Simulation summary

* gaseous bis(cyclopentadienyl)iron (FeCp2), Fe atom (bonded to 10 C), in the isolated-molecule limit: RPBE ΔSCF on r²SCAN+rVV10 geometries (remark: its calibration, in a metal, may not carry over; less sure for a transition metal in a compound) core-level Fe 2p3/2 binding energy (from the vacuum level, calibrated to one measured line) 713.16 eV